Computed values

Calculations on a Xe atom (bonded to 2 F) of intact adsorbed XeF2 on bare GaN(10-10) (coverage 1.01 per nm²) with r2SCAN on r2SCAN+rVV10 geometries (remark: at best metastable, as a reacted form is lower) yield a ground-state Bader charge of Xe of 1.06 e.